Calculated properties

DFT (r2SCAN) gives Ag5CdSn2 [Pmm2, no. 25] (remark: doubtful: it includes the strain energy of another functional's geometry) a formation energy from the elements of 0.03 eV/atom.

SevenNet-l3i5 (machine-learned potential) predicts that KInSe2 [P-4m2, no. 115] (remark: without LO-TO splitting) has a highest Γ-point phonon frequency of 180 cm^-1.

DFT (r2SCAN) predicts that ZnPtO3 [Cmcm, no. 63] (under 6 GPa) has a maximum distance from Zn to its first-shell neighbors of 2.025 angstrom and a volume change of -3.196 %.

PET-OMat-S (machine-learned potential) predicts that Mg2CdZn3O6 [P3m1, no. 156] (biaxial ε∥ = -2.4%, (11-20) plane) has a strain-induced change in total energy of 10.89 meV atom⁻¹ and an average in-plane stress (σxx + σyy)/2 (tensile > 0) of -6.978 GPa.

DFT (r2SCAN) predicts that a 2D sheet of ZrSnS4 (uniaxially strained in-plane by +2.4%, normal to a shortest lattice vector, remaining dimensions unchanged) has a lowest zone-center optical phonon frequency (negative if imaginary) of 42.26 cm^-1.

DFT (PBEsol) gives LiZnP [F-43m, no. 216] (+1% strain along [001], no Poisson relaxation) (remark: doubtful) an axial stress under uniaxial loading (tensile positive) of 1.222 GPa.

DFT (PBE) gives Nb2WRuO8 [Cmm2, no. 35] (biaxial ε∥ = -1%, (001) plane) a cell parameter a of 6.834 angstrom, a unit-cell edge length b of 6.887 angstrom, a length of lattice vector c of 5.809 angstrom, a crystallographic density Dx of 7.273 g cm⁻³, an average nearest-neighbor distance ⟨dNN⟩ of 1.988 angstrom and a min. Ru–1NN distance of 1.968 angstrom.

DFT (PBE) predicts that NiBi4 [P4/nbm, no. 125] has a crystallographic density Dx of 10.75 g cm⁻³, an average nearest-neighbor distance ⟨dNN⟩ of 2.872 angstrom, a cell parameter a of 6.581 angstrom, a length of lattice vector c of 6.384 angstrom and a mean distance d_avg of the 8 nearest atoms from the Ni site of 2.872 angstrom.

PBE+D3(BJ) gives ordered AlTe0.25Se0.5S0.25 [P3, no. 143] (ε_biax = +2% in the (0001) plane, all other strains zero) a hole conductivity effective mass (directional harmonic mean) of 0.463 m_0, a strain-induced change in total energy of 6.687 meV atom⁻¹ and an average in-plane stress (σxx + σyy)/2 (tensile > 0) of 2.086 GPa.

vdW-DF-cx gives a 2D sheet of MgI2 (-1.6% in-plane uniaxial strain perpendicular to the shortest lattice vector) an electron affinity of 2.53 eV.

LDA (VWN) gives Lu2RuFeSi2 [P-4m2, no. 115] (same cell size and shape as Ce2RuFeSi2) a DOS near EF (about ±0.2 eV) of 0.786 states/eV per atom.

DFT (PBE) predicts that Ti2NBr [Pmm2, no. 25] has a cell parameter a of 3.034 angstrom, a unit-cell edge length b of 3.142 angstrom, a length of lattice vector c of 5.997 angstrom, a crystallographic density Dx of 5.507 g cm⁻³, an average nearest-neighbor distance ⟨dNN⟩ of 2.297 angstrom and a min. Br–1NN distance of 2.680 angstrom.